Calculated properties

monoclinic ordered Cd0.5Hg0.5ClBr (space group P21/m), uniaxial [010] strain of +1.6% | vdW-DF2 | calculated band-gap energy: 2.19 eV
cubic PtMo (space group Pm-3m) | r2SCAN | calculated band-gap energy: 0.00 eV
tetragonal HgSnPbS3 (space group I4mm) | PBE | calculated band-gap energy: 0.00 eV
PbSi5C3Ge3 (space group P3m1) | PBEsol | calculated band-gap energy: 0.00 eV
alpha-beryllium monoxide, (10-10) in-plane biaxial strain of +2.4%, no out-of-plane cell relaxation | GW (G0W0 from LDA) | calculated band-gap energy: 10.04 eV; vs lab value: unstrained BeO (P63mc): band gap = 10.4 eV
rhombohedral ZnPbTe2 (space group R-3m), under 2 GPa | PBEsol | calculated band-gap energy: 0.00 eV
GeZr2O6 (space group C2) | RPBE | calculated band-gap energy: 4.69 eV
hexagonal LuYO3 (space group P63/mmc), uniaxial [0001] strain of -2.4% | PBE | calculated band-gap energy: 3.10 eV
tetragonal HfBa2O4 (space group I4/mmm) | PBEsol | calculated band-gap energy: 3.33 eV
Pb3GeSn2 (space group Imm2) | SCAN | calculated band-gap energy: 0.00 eV
orthorhombic Pd7Pt2Fe2Mn (space group Pmm2) | PBEsol | calculated band-gap energy: 0.00 eV
trigonal In2GaP2Bi (space group P3m1) | MS2 | calculated band-gap energy: 0.00 eV